## KBaAs (F-43m)
DFT-PBEsol results
remark: doubtful
mean clamped-ion dielectric constant: 6.323
directionally averaged lattice thermal conductivity κL at 300 K: 2.700 W/m·K
isotopically pure lattice thermal conductivity κ_pure at 300 K, averaged over x, y and z: 2.706 W/m·K
directionally averaged long-wavelength refractive index: 2.514

## Rb2K2Sr3CaSb4 (Fmm2)
SG4 results
remark: doubtful
mean clamped-ion dielectric constant: 6.376
directionally averaged long-wavelength refractive index: 2.525

## PbSnO3 (lead metastannate) (R-3)
DFT (LDA) results
mean clamped-ion dielectric constant: 4.454
directionally averaged long-wavelength refractive index: 2.111
birefringence Δn (ne − no): -0.095

## Mg2Ge2AsP3 (C2)
DFT-PBEsol results
remark: doubtful
mean clamped-ion dielectric constant: 10.30
directionally averaged long-wavelength refractive index: 3.209

## Zn2AlBiO6 (R3)
DFT-PBEsol results
remark: doubtful
mean clamped-ion dielectric constant: 6.047
directionally averaged long-wavelength refractive index: 2.459

## Na4Be4AsP3 (Imm2)
DFT-r2SCAN results
mean clamped-ion dielectric constant: 6.660
directionally averaged long-wavelength refractive index: 2.581

## Sr2OBr2 (Ibam)
r2SCAN+D3(BJ) results
mean clamped-ion dielectric constant: 3.196
directionally averaged long-wavelength refractive index: 1.788

## Cs2Sb2STe3 (P1)
DFT-r2SCAN results
mean clamped-ion dielectric constant: 5.892
directionally averaged long-wavelength refractive index: 2.427

## Mg2HgZn3Te6 (P3m1)
DFT-PBEsol results
remark: doubtful
mean clamped-ion dielectric constant: 8.652
directionally averaged lattice thermal conductivity κL at 300 K: 2.644 W/m·K
300 K lattice thermal conductivity (LTC) transverse to the c axis: 3.274 W/m·K
lattice thermal conductivity κL along c at 300 K: 1.383 W/m·K
isotopically pure lattice thermal conductivity κ_pure at 300 K, averaged over x, y and z: 2.699 W/m·K
directionally averaged long-wavelength refractive index: 2.942

## K2GeClBr3 (Immm)
DFT-PBEsol results
remark: doubtful
mean clamped-ion dielectric constant: 5.200
directionally averaged long-wavelength refractive index: 2.280

## LaYO4 (P1)
DFT-PBEsol results
mean clamped-ion dielectric constant: 4.375
directionally averaged long-wavelength refractive index: 2.092

## MgZnTe2 (Pmc21), -1.2% biaxial strain in the (100) plane
r2SCAN+D3(BJ)-ATM results
mean clamped-ion dielectric constant: 6.174
directionally averaged long-wavelength refractive index: 2.485

## KCuSe (Cmcm), on the lattice of KCuS
N12 results
mean clamped-ion dielectric constant: 3.887
directionally averaged long-wavelength refractive index: 1.972

## SrAcGaO4 (I4mm)
AM05 results
mean clamped-ion dielectric constant: 4.427
directionally averaged long-wavelength refractive index: 2.104
birefringence Δn (ne − no): 0.009

## Ba2Ca4Se5S (C2)
DFT-r2SCAN results
mean clamped-ion dielectric constant: 4.927
directionally averaged long-wavelength refractive index: 2.220

## rock-salt SrO (Fm-3m)
DFT-PBEsol results
mean clamped-ion dielectric constant: 3.886
directionally averaged long-wavelength refractive index: 1.971
birefringence Δn (ne − no): 0.000
experimental value: electronic permittivity 3.2 (rock-salt), refractive index 1.856 (rock-salt, at 656 nm)

## CsRbBr2F2 (I4mm)
GAM results
mean clamped-ion dielectric constant: 2.783
directionally averaged long-wavelength refractive index: 1.668
birefringence Δn (ne − no): 0.399

## Fr2KScI6 (Fm-3m)
DFT-r2SCAN results
mean clamped-ion dielectric constant: 3.345
directionally averaged long-wavelength refractive index: 1.829
birefringence Δn (ne − no): 0.000

## NaAuPbTe2 (P2/c)
DFT-r2SCAN results
mean clamped-ion dielectric constant: 9.552
directionally averaged long-wavelength refractive index: 3.091

## antiperovskite K3OI
DFT-PBEsol results
remark: doubtful
mean clamped-ion dielectric constant: 3.334
directionally averaged long-wavelength refractive index: 1.826

## Sc2Si2O7 (scandium disilicate) (P21/c), on the lattice of Y2Si2O7
r2SCAN+D3(BJ) results
mean clamped-ion dielectric constant: 3.314
directionally averaged long-wavelength refractive index: 1.821
experimental value: unstrained Sc2Si2O7 (thortveitite, C2/m): refractive index 1.756 (single crystal, at 589 nm, least principal value)

## Cu4Zn2Si2Se5S3 (P1)
DFT-r2SCAN results
remark: doubtful
mean clamped-ion dielectric constant: 7.435
directionally averaged long-wavelength refractive index: 2.727

## ScZnPO (P4/nmm)
DFT-PBEsol results
remark: doubtful
mean clamped-ion dielectric constant: 12.18
directionally averaged long-wavelength refractive index: 3.490

## RbPSe3 (Immm)
DFT-PBEsol results
remark: doubtful
mean clamped-ion dielectric constant: 6.430
directionally averaged long-wavelength refractive index: 2.536

## cotunnite-type calcium fluoride
r2SCAN+D3(BJ)-ATM results
mean clamped-ion dielectric constant: 2.330
directionally averaged long-wavelength refractive index: 1.526
experimental value: CaF2 (Fm-3m): electronic permittivity 2.06; CaF2 (fluorite, Fm-3m): refractive index 1.44 (mean visible light, rounded)

## BaSr3SbBr5 (Imm2)
DFT-r2SCAN results
mean clamped-ion dielectric constant: 3.858
directionally averaged long-wavelength refractive index: 1.964

## Na7LiO4 (P-43m)
DFT-PBEsol results
mean clamped-ion dielectric constant: 3.191
directionally averaged long-wavelength refractive index: 1.786
birefringence Δn (ne − no): 0.000

## LaPbO2Br (I4mm), +2% biaxial strain in the (001) plane
DFT (LDA) results
mean clamped-ion dielectric constant: 5.019
directionally averaged long-wavelength refractive index: 2.240
birefringence Δn (ne − no): -0.134

## vacancy-ordered double perovskite Cs2ZrBr6 (Fm-3m)
DFT (LDA) results
mean clamped-ion dielectric constant: 3.505
directionally averaged long-wavelength refractive index: 1.872
birefringence Δn (ne − no): 0.000

## SiGeO4 (I-4)
DFT (LDA) results
mean clamped-ion dielectric constant: 2.472
directionally averaged long-wavelength refractive index: 1.572
birefringence Δn (ne − no): 0.011

## Li2SrSnTe2Se2 (Fmm2)
DFT-PBEsol results
remark: doubtful
mean clamped-ion dielectric constant: 7.697
directionally averaged long-wavelength refractive index: 2.774

## Cs2CoS2F (P-3m1)
DFT-PBEsol results
remark: doubtful
mean clamped-ion dielectric constant: 9.548
directionally averaged long-wavelength refractive index: 3.090